DFT results

Calculations on orthorhombic intermetallic TaRuCoPt (space group Pmmm) with MACE-MPA-0 (machine-learned potential) yield a V/N of 14 Å³/atom.
With r2SCAN meta-GGA, we obtain for monoclinic ordered ZrSi₀.₅Ge₀.₅ (space group P2₁/c) ((2,2) superlattice) a calculated density of 6.456 g/cm^3, an average nearest-neighbor distance ⟨dNN⟩ of 2.628 angstrom, an a of 7.711 angstrom, a lattice constant b of 5.358 angstrom, a lattice parameter c of 7.050 angstrom and an angle β between the conventional lattice vectors a and c of 90.02 deg.
Calculations on orthorhombic Hf₄C₃S (space group Cmmm) with DFT (PBEsol) yield a theoretical bandgap of 0.0 eV.
Calculations on PbFCl-type BaFI with DFT-LDA yield a ΔHf of -3.4 eV/atom.
Calculations on hexagonal ordered Ba₀.₅Ca₀.₅Si₂ (space group P6/mmm) ((1,1) superlattice) with r2SCAN meta-GGA yield a ΔHf of -0.4 eV/atom.
With r2SCAN+D3(BJ)-ATM, we obtain for AuSn4Sb (space group R-3m) a D(E) averaged from about 0.4 eV below to about 0.4 eV above EF of 0.428 states/eV per atom.
With r2SCAN meta-GGA, we obtain for RbBaP (space group F-43m) a V/N of 39 Å³/atom.
With DFT (PBEsol), we obtain for orthorhombic Ni₂WCrBa₂As₄ (space group C222) ((1,1) superlattice) a calculated density of 7.513 g/cm^3, an average nearest-neighbor distance ⟨dNN⟩ of 2.611 angstrom, an a of 5.592 angstrom, a lattice constant b of 13.11 angstrom, a lattice parameter c of 5.592 angstrom and a mean interatomic distance between chromium and its 4 nearest neighbouring atoms of 2.431 angstrom.